Mo$_9$Ta$_2$Ti (space group Immm) | r2SCAN+SOC | formation energy from the elements: -0.12 eV per atom
Ba$_2$Br$_2$CN$_2$ (space group C2/m) | SevenNet-0+D3(BJ) (machine-learned potential) | formation energy from the elements: -1.65 eV per atom
CuGaZr$_4$ (space group I422) | r2SCAN | formation energy from the elements: -0.32 eV per atom
tetragonal CuIn2AsSe2 (space group I-4m2) | SOGGA | formation energy from the elements: -0.29 eV per atom